| compound | symmetry | system | theory | remark | result |
|---|---|---|---|---|---|
| rhombohedral La2NiMnO6 | R-3 | neutral O vacancy, O-rich | r²SCAN+U | - | defect formation enthalpy ΔH<sub>f</sub> 4.32 eV |
| MgCu2-type terbium dialuminide | - | - | r2SCAN | - | mean atomic volume 20.2 A^3/atom |
| HfSnO<sub>4</sub> | P2<sub>1</sub>2<sub>1</sub>2, No. 18 | - | r2SCAN | - | E<sub>f</sub> -2.80 eV/atom |
| MgAu2 | I4/mmm | - | r2SCAN | - | ρ 13.17 g/cm^3; decomposition energy (negative if stable) 8 meV per atom; crystal binding energy relative to isolated atoms 3.32 eV/atom; DOS(E<sub>F</sub>) 0.29 per eV per atom |
| 10^20 cm⁻³ Ga-doped silicon grown at a temperature of 700 °C | - | - | r²SCAN | in holes, at the solubility limit | log10 of the maximum achievable doping in cm⁻³ 19.67 |
| Ti2Bi | I4/mmm | - | r²SCAN+rVV10 | - | ρ 8.30 g/cm^3 |
| OsPtBe2 | Fm-3m | - | r2SCAN | - | net spin moment 0.00 Bohr magnetons per atom |
| LaAlSi | P4/nmm | - | r2SCAN | - | mean atomic volume 22.2 A^3/atom |